Computed values

MoW9Ta2 (P-3m1), (10-10) face, film thickness 11.6 Å / PBEsol / E_vac − EF 4.23 eV
Ti4ZnGeC2 (P-6m2), (11-20) surface, 6.1 Å film / r2SCAN / E_vac − EF 3.40 eV
Mn2Ge, (10-10)-oriented slab, approximately 14 Å thick / BEEF-vdW / E_vac − EF 4.52 eV
Al4AgNiCo2 (Cmmm), (100) face, film thickness 6.0 Å / HSE06 / E_vac − EF 3.83 eV
TiTaMo2 (Cmcm), (001) surface, 4.5 Å film / PBEsol / E_vac − EF 4.61 eV
Ag2Au4Pd5 (P-1), (100) face, film thickness 4.8 Å / r2SCAN / E_vac − EF 5.20 eV
Ga2Pd2ScY (P-3m1), (11-20) face, film thickness 4.4 Å / WC / E_vac − EF 3.94 eV
PdCo, (0001)-oriented slab, ~8 Å thick ({111} of the parent cubic lattice), outermost Pd replaced by Ru / LDA (remark: doubtful) / E_vac − EF 5.53 eV
Heusler AlCo2Zr, (110) face, film thickness 10.6 Å / rVV10 / E_vac − EF 4.28 eV
Ni2Pt2CoMn (P2/m), (001) face, film thickness 19.0 Å / LDA / E_vac − EF 5.39 eV
Zn3PdPt2Zr3 (P-62m), (10-10) face, film thickness 12.4 Å / PBEsol / E_vac − EF 4.12 eV
Au5In2Sb2 (P-3m1), (10-11) surface, 13.7 Å film / PBEsol / E_vac − EF 4.56 eV
HfTi2Al4 (I4/mmm), (101) surface, 16.6 Å film / PBEsol / E_vac − EF 4.46 eV
RhCu2Al3 (P4/mmm), (110) surface, 10.7 Å film / r²SCAN+SOC / E_vac − EF 4.74 eV
Nb2CSe2, isolated sheet / HISS (remark: doubtful) / E_vac − EF 5.33 eV
Heusler AlPd2Sc, (110) face, film thickness 8.9 Å / r²SCAN+SOC / E_vac − EF 4.00 eV
Al3Rh (P6_3/mmc), (11-20) face, film thickness 6.4 Å / r2SCAN (remark: doubtful) / E_vac − EF 4.57 eV
Sn3Pd2Mg8 (Cmmm), (100) face, film thickness 13.0 Å / PBEsol / E_vac − EF 3.89 eV
As2Te3, neutral antisite As on the Te sublattice (AsTe) (6-fold site) in a sheet, 35-atom simulation cell / revTPSS / E_vac − EF 4.95 eV
Pt3AuSb8 (R-3), (0001) surface, 7.5 Å film / r2SCAN / E_vac − EF 4.75 eV
ZnCuHf4 (P4/mmm), (110) face, film thickness 4.5 Å / r2SCAN / E_vac − EF 4.21 eV
Nb4Ni (Fmmm), (010) surface, 6.4 Å film / PBEsol / E_vac − EF 4.47 eV
SnAlS2 (R-3m), (11-20) face, film thickness 5.2 Å / HSE06 / E_vac − EF 5.22 eV
IrMn2N (P-6m2), (11-20) face, film thickness 4.0 Å / HSEsol (remark: doubtful: this k-mesh is coarse for a metal) / E_vac − EF 4.12 eV
Ni2ScSb (P6_3/mmc), (11-20) face, film thickness 10.5 Å / r2SCAN / E_vac − EF 4.25 eV
MgLa3Y2 (P4/mmm), (110) surface, 10.3 Å film / TASK / E_vac − EF 2.43 eV
VTi3Te8 (R-3m), isolated sheet, 2-layer slab / r²SCAN+D3(BJ) / E_vac − EF 5.08 eV
Hf4C3N, (110)-oriented slab, ~11 Å thick ({100} of the parent cubic lattice), outermost C replaced by O / HSE06 / E_vac − EF 2.68 eV
Mo2W2Nb3 (R-3m), (10-11) face, film thickness 3.8 Å / r²SCAN+SOC / E_vac − EF 4.07 eV
MoB, (100) film, about 8 Å thick / vdW-DF3-opt2 / E_vac − EF 4.69 eV
ZnAuLa2Si2 (P-6m2), (11-20) face, film thickness 10.6 Å / HSEsol / E_vac − EF 3.65 eV
AlGa3Ba, (100)-oriented slab, approximately 11 Å thick, with In on the outermost Al sites / HISS / E_vac − EF 3.65 eV